{"formula": "trigonal strontium lead copper arsenide (SrPbCu2As2)", "sg": "P-3m1", "xc": "HSE12", "bulk modulus B [GPa]": 64}
{"formula": "tetragonal TiRu2Ni intermetallic", "sg": "P4/mmm", "xc": "MACE-MPA-0 (machine-learned potential)", "bulk modulus B [GPa]": 199}
{"formula": "tetragonal V3Pd2 intermetallic", "sg": "I4/mmm", "xc": "DFT-PBEsol", "bulk modulus B [GPa]": 200}
{"formula": "orthorhombic Cr5Pt intermetallic", "sg": "Cmmm", "xc": "DFT-PBEsol", "remark": "doubtful", "bulk modulus B [GPa]": 204}
{"formula": "GaNbO4", "sg": "F-43m", "xc": "MACE-MPA-0 (machine-learned potential)", "bulk modulus B [GPa]": 78}
{"formula": "tetragonal Mg3Y2Sc intermetallic", "sg": "P4/mmm", "xc": "PET-OMAD-S (machine-learned potential)", "bulk modulus B [GPa]": 43}
{"formula": "tetragonal Mn2OSe", "sg": "I-42d", "xc": "PET-OMat-S (machine-learned potential)", "remark": "not the ground state", "bulk modulus B [GPa]": 71}
{"formula": "monoclinic Mg2V2IBr7", "sg": "Cm", "xc": "HSE06+D3(BJ)", "remark": "not the ground state", "bulk modulus B [GPa]": 25}
{"formula": "tetragonal Ti2MoCu intermetallic", "sg": "P4/mmm", "xc": "SevenNet-0 (machine-learned potential)", "bulk modulus B [GPa]": 130}
{"formula": "tetragonal Zr2WMo intermetallic", "sg": "P4mm", "xc": "DFT-PBEsol", "bulk modulus B [GPa]": 152}
{"formula": "orthorhombic Sr2CdBi2 intermetallic", "sg": "Cmc21", "xc": "DFT-PBEsol", "bulk modulus B [GPa]": 29}
{"formula": "cubic vanadium ruthenium arsenide (VRuAs)", "sg": "F-43m", "xc": "DFT-PBEsol", "bulk modulus B [GPa]": 202}